Simulation summary

In₆P₅Sb (space group P1, triclinic), neutral In monovacancy (V_In) (site 2 of 6), 36-atom host supercell, chemical potentials taken from the elemental phases by rev-vdW-DF2 (remark: doubtful: it includes the strain energy of another functional's geometry) → formation energy 1.49 eV
Si₄GeC₃ (space group P4̄3m, cubic), neutral Ge monovacancy (V_Ge), 32-atom host supercell, chemical potentials taken from the elemental phases by SCAN (remark: doubtful: it includes the strain energy of another functional's geometry) → formation energy 1.97 eV
Cu₃Sn (space group P6₃/mmc, hexagonal), neutral Cu monovacancy (V_Cu), 24-atom supercell, Sn-rich conditions by r²SCAN → formation energy 0.44 eV
Hf₂TiSe₆ (space group C2/m, monoclinic), neutral Se self-interstitial (Seᵢ), 27-atom host supercell, chemical potentials taken from the elemental phases by rev-vdW-DF2 → formation energy 1.59 eV
ordered CdS₀.₁₂₅Se₀.₁₂₅Te₀.₇₅ (space group Pmm2, orthorhombic), neutral Cd monovacancy (V_Cd) (next to 1 Se and 3 Te), 32-atom host supercell, chemical potentials taken from the elemental phases by PBE → formation energy 2.72 eV
NbWSe2Te2 (space group P3m1), neutral Te vacancy (next to 3 Nb), 24-atom cell, from the pure elements by PET-OMat-S (machine-learned potential) (remark: doubtful: it includes the strain energy of another functional's geometry) → formation energy 1.71 eV
MgS (space group P3m1, trigonal), neutral antisite S on the Mg sublattice (S_Mg) (site 7 of 8), 64-atom supercell, Mg-rich conditions by PBE → formation energy 7.86 eV
hexagonal La2O3 (space group P-3m1), neutral La vacancy, 30-atom cell, La-rich by PBEsol → formation energy 12.65 eV
HfZr3O8 (space group I-42m), neutral H interstitial, 24-atom cell, from the pure elements by r²SCAN → formation energy 3.01 eV
CdGa₂GeN₄ (space group I4̄, tetragonal), neutral antisite Ge on the Cd sublattice (Ge_Cd), 32-atom host supercell, chemical potentials taken from the elemental phases by MACE-MPA-0 (machine-learned potential) → formation energy 0.58 eV
ordered Sn₀.₂₅Ge₀.₂₅Si₀.₅O₂ (space group C2/m, monoclinic), neutral Si monovacancy (V_Si), 36-atom host supercell, chemical potentials taken from the elemental phases by r²SCAN (remark: doubtful: it includes the strain energy of another functional's geometry) → formation energy 14.31 eV
PbBr₂ (space group P6₃mc, hexagonal), neutral Br monovacancy (V_Br) (site 1 of 2), 24-atom supercell, Br-rich conditions by LDA → formation energy 3.09 eV
Ta₅As₄ (space group I4/m, tetragonal), neutral Ta monovacancy (V_Ta) (12-fold site), 27-atom supercell, As-rich conditions by PET-MAD-S 1.6 (machine-learned potential) → formation energy 1.09 eV
M'-YTaO₄, neutral Y monovacancy (V_Y), 24-atom host supercell, chemical potentials taken from the elemental phases by optB88-vdW (remark: doubtful: it includes the strain energy of another functional's geometry) → formation energy 15.28 eV
TaSnS₂ (space group P6₃/mmc, hexagonal), neutral interstitial O (Oᵢ), 32-atom host supercell, chemical potentials taken from the elemental phases by PBE → formation energy -1.68 eV
CdHg3Zn2Te6 (space group P1), neutral Hg interstitial, 24-atom cell, from the pure elements by PBEsol+D3 (remark: doubtful: it includes the strain energy of another functional's geometry) → formation energy 0.92 eV
CdHgSnS4 (space group I-4), neutral Sn-on-Hg antisite, 35-atom cell, from the pure elements by PBE → formation energy 0.24 eV
ordered Sn₀.₁₂₅Ge₀.₈₇₅ (space group Pmm2, orthorhombic), neutral interstitial H (Hᵢ), 32-atom supercell, Sn-rich conditions by MACE-MPA-0 (machine-learned potential) → formation energy 0.96 eV
ordered K₀.₅Li₀.₅Ti₂O₄ (space group F4̄3m, cubic), neutral O self-interstitial (Oᵢ), 28-atom host supercell, chemical potentials taken from the elemental phases by MACE-MPA-0 (machine-learned potential) → formation energy -3.80 eV
Li₂MgSi (space group P4̄3m, cubic), neutral Mg monovacancy (V_Mg) (next to 8 Li, 2 Mg and 4 Si), 32-atom host supercell, chemical potentials taken from the elemental phases by PBE (remark: doubtful: it includes the strain energy of another functional's geometry) → formation energy 0.38 eV
ordered W₀.₂₅Mo₀.₇₅Se₀.₇₅S₀.₇₅Te₀.₅ (space group Pm, monoclinic), neutral antisite S on the Se sublattice (S_Se) (site 3 of 3), 24-atom host supercell, chemical potentials taken from the elemental phases by r2SCAN+rVV10 (remark: doubtful: it includes the strain energy of another functional's geometry) → formation energy -0.42 eV
ordered BiSbSe₀.₅Te₂.₅ (space group Cm, monoclinic), neutral Bi monovacancy (V_Bi) (site 2 of 2), 30-atom host supercell, chemical potentials taken from the elemental phases by PET-OMat-S+D3(BJ) (machine-learned potential) → formation energy 1.99 eV
ordered In₀.₅Al₀.₅N (space group R3m, rhombohedral), neutral In self-interstitial (Inᵢ), 28-atom host supercell, chemical potentials taken from the elemental phases by PBE → formation energy 6.75 eV
GaSnTe₂ (space group P4/mmm, tetragonal), neutral Sn monovacancy (V_Sn), 32-atom host supercell, chemical potentials taken from the elemental phases by PET-OMAD-S (machine-learned potential) → formation energy 0.83 eV